First-principles data

[rVV10] Sc2Ge2Se2S3 (space group P3m1) (remark: doubtful: the cell and its end members may not have kept one structure): formation energy referenced to the P-3m1 phases of Sc2Ge2Se5 and Sc2Ge2S5 = 13.44 meV/atom